Computed values

Al$_4$ZnCu$_8$ (space group No. 25) by DFT (r2SCAN) -> imaginary part of the dielectric constant due to interband transitions at 3 eV 12, imaginary part of the dielectric constant due to interband transitions at 5 eV 6.0